Simulation summary

r2SCAN+rVV10 run on film of bcc Na(110) on D03 Fe3Al(110) finished: work of separation = 1.36 J/m², shortest distance across = 2.88 Å, contact potential = -1.82 eV
r2SCAN+rVV10 run on R-3m RbDyO2(10-14) on Fd-3m Si(110), fit 3 finished: work of separation = 0.964 J/m², shortest distance across = 1.62 Å, interface dipole = -2.39 eV
r2SCAN+rVV10 run on film of tetragonal TaMoN(001) on cubic TbNiSb(110) (remark: this method failed a lab check: work of separation) finished: work of separation = 1.69 J/m²
r2SCAN+rVV10 run on 2L-CaB2Se6 (remark: this method failed a lab check: work of separation) finished: work of separation = 0.343 J/m²
r2SCAN+rVV10 run on film of cubic InP(110) on hexagonal WSe2(0001) finished: work of separation = 0.266 J/m², shortest distance across = 3.40 Å, interface dipole = 0.104 eV
r2SCAN+rVV10 run on film of Mn5Si3-type Y5Si3(10-10) on tetragonal Sn(100), lattice match 3 finished: work of separation = 2.20 J/m², shortest distance across = 2.79 Å, contact potential = -1.02 eV
r2SCAN+rVV10 run on film of tetragonal Ba3SiO5(001) on X1-La2SiO5(100) finished: work of separation = 1.02 J/m², shortest distance across = 2.20 Å, interface dipole = -0.887 eV
r2SCAN+rVV10 run on Fm-3m Ca(110) on Aem2 Bi2TeO5(100), fit 2 (remark: this method failed a lab check: work of separation) finished: work of separation = 4.92 J/m²